DFT results

Task: estimate the r²SCAN result for an Os_i center in CTa2 (P-3m1).
Answer: Os Bader charge -2.04 e, Os site moment, m(Os) 0 μ_B, relaxation volume ΔV_rel 23.6 Å^3, minimum Os-Ta distance 2.42 Å and minimum Os-C distance 2.52 Å

Task: estimate the r²SCAN result for Os diffusing by the vacancy mechanism in Si2Ti (Cmcm) (on the Ti site, paired with a V_Ti, axes a < c < b).
Answer: Bader charge on Os at the saddle point -1.90 e, local magnetic moment on Os in the transition state 0 μ_B, V_rel (saddle point) 12.8 Å^3, nearest osmium-silicon distance at the transition state 2.28 Å and nearest osmium-titanium distance at the transition state 2.88 Å

Q: What does r²SCAN give for an Os_Nb center in NNb2 (P-31m)?
A: The Os Bader charge is -0.39 e, the Os site moment, m(Os) is 0 μ_B, the relaxation volume ΔV_rel is -2.9 Å^3 and the minimum Os-N distance is 2.06 Å.